Computed values

r²SCAN+U predicts that Li3CoMn2O6 (C2) has a net spin moment of 0.00 μB per atom.